Calculated properties

Within BLYP, the (001) surface of AuCu3Al2 (I41/amd) (23.0 Å film) (remark: doubtful) is found to have a density of states within about 0.2 eV of the Fermi level of 0.247 states/eV per atom.